Simulation summary

(010) monoclinic Ru4Al13 surface (No. 12), terminated by 2 Ru over a half-occupied layer of Al, 2 Al, 8 Al and Ru8Al17 by r2SCAN meta-GGA => shift of the outer Ru atoms toward the vacuum, relative to the slab midplane -0.31 angstrom
Ga4GeSb2Te (I-42m), (001) surface, ending in half a plane of Sb over 2 Ga by r2SCAN+rVV10 => shift of the outer Sb atoms toward the vacuum, relative to the slab midplane 0.09 angstrom
C40 TiSi2 (P6222), (10-11) surface, ending in half a plane of Si over Si by r2SCAN meta-GGA => shift of the outer Si atoms toward the vacuum, relative to the slab midplane -0.57 angstrom